| Compound | Symmetry | Theory | Bulk modulus [GPa] |
|---|---|---|---|
| CrMoRu | Imma | HSE12s | 287 |